Simulation summary

DFT-r2SCAN run on cubic ZrN (zirconium nitride) [Fm-3m, cubic], under isotropic tensile stress finished: relative volume change at 0.8% mean linear strain = 2.4 %, relative volume change at 2% mean linear strain = 6.1 %, relative volume change at 4% mean linear strain = 12.5 %, relative volume change at 6% mean linear strain = 19.1 %
DFT-PBEsol run on clean TaC(100) surface with an adsorbed Sn_3 cluster, lowest-energy isomer identified, without surface reaction (remark: the same calculation in r2SCAN+rVV10 missed its lab check) finished: energy gain per atom on clustering of isolated adatoms (positive if clustering is favorable) = 0.08 eV, single-atom removal energy, referenced to an isolated adatom on the surface = 0.08 eV
rev-vdW-DF2 run on SiO2(101) (α-cristobalite, 4.9 single silanols/nm²), band of the bend of OH bonded to Hf and Si (one mode per cell) at the reacting site after the step O-HfCl3* + H2 → O-HfHCl2* + HCl (earlier: HfCl4 binds at O-H and loses Cl as HCl), lateral cell size 1.6 nm² (remark: not checked against measurements; the product may have lower forms) finished: per-cell infrared absorption intensity for light polarized normal to the surface = 110 km/mol
rev-vdW-DF2 run on silicon atom replacing selenium in a free-standing 1T-SnSe2 monolayer (remark: one charge is never the lowest in HSE06 (negative U); such values missed their lab check) finished: (-/2-) double acceptor level above the valence band = 1.38 eV, (-/2-) double acceptor level below the conduction band = -0.67 eV, ε(-1/-2) vs. vacuum = -4.79 eV